| crystal | symmetry | system | theory | result |
|---|---|---|---|---|
| Fe₂NiPt | Cmmm | - | GGA-PBEsol | lattice constant a 5.123 Å; lattice constant b 7.303 Å; lattice constant c 2.611 Å; density 12.42 g/cm³; mean distance to the nearest neighbour 2.562 Å |
| Ba₂S₆TiV | P3̄m1 | -0.75% uniaxial strain along [11-20] | GGA-PBEsol | lattice constant a 6.663 Å; lattice constant c 5.579 Å; density 4.403 g/cm³; mean distance to the nearest neighbour 2.556 Å; shortest distance from Ba to its first shell of neighbours 3.306 Å; longest distance from Ba to its first shell of neighbours 3.432 Å |
| Al₄As₃P | Pmm2 | -2.4% biaxial strain in the (001) plane | GGA-PBEsol | lattice constant a 3.889 Å; lattice constant b 7.780 Å; lattice constant c 5.756 Å; density 3.467 g/cm³; mean distance to the nearest neighbour 2.400 Å; shortest distance from P to its first shell of neighbours 2.365 Å |
| GeO₆Si₂ | C2 | - | GGA-PBEsol | lattice constant a 8.661 Å; lattice constant b 4.924 Å; lattice constant c 5.506 Å; density 3.180 g/cm³; mean distance to the nearest neighbour 1.638 Å; β of the conventional cell 90.64 ° |
| Ta3VC4 | P21/m | +1% biaxial strain in the (001) plane | GGA-PBEsol | lattice constant a 5.413 Å; lattice constant b 3.129 Å; lattice constant c 10.18 Å; density 12.55 g/cm³; mean distance to the nearest neighbour 2.166 Å; shortest distance from C to its first shell of neighbours 2.093 Å |
| Co₂InTb₆ | Immm | - | GGA-PBE | lattice constant a 9.376 Å; lattice constant b 9.729 Å; lattice constant c 10.01 Å |
| CdZnS2 | R3m | -2.4% uniaxial strain along [0001] | r²SCAN | lattice constant a 3.998 Å; lattice constant c 19.24 Å; density 4.526 g/cm³; mean distance to the nearest neighbour 2.376 Å; shortest distance from Zn to its first shell of neighbours 2.306 Å; longest distance from Zn to its first shell of neighbours 2.397 Å |
| AlBPSb | P3m1 | at 4 GPa | GGA-PBEsol | lattice constant a 3.685 Å; lattice constant c 25.10 Å; density 4.286 g/cm³; mean distance to the nearest neighbour 2.224 Å; mean distance from the P site to its first shell of neighbours 2.227 Å |
| CHfMo₂N₃Ti | P3m1 | +2.4% uniaxial strain along [1-100] | GGA-PBE | lattice constant a 2.993 Å; lattice constant c 11.31 Å; density 9.089 g/cm³; mean distance to the nearest neighbour 2.190 Å; shortest distance from Ti to its first shell of neighbours 2.164 Å; longest distance from Ti to its first shell of neighbours 2.198 Å |
| AsBrCaMg | Pmm2 | - | GGA-PBE | lattice constant a 4.585 Å; lattice constant b 4.762 Å; lattice constant c 6.140 Å; density 2.715 g/cm³; mean distance to the nearest neighbour 2.707 Å; shortest distance from Ca to its first shell of neighbours 2.824 Å |
| IrSnV | P2₁/c | - | GGA-PBE | lattice constant a 4.460 Å; lattice constant b 8.130 Å; lattice constant c 5.496 Å; β of the conventional cell 90.20 ° |
| hafnium zirconate | P4̄m2 | - | GGA-PBEsol | lattice constant a 3.569 Å; lattice constant c 5.154 Å; density 8.440 g/cm³; mean distance to the nearest neighbour 2.067 Å; shortest distance from Hf to its first shell of neighbours 2.062 Å; longest distance from Hf to its first shell of neighbours 2.062 Å |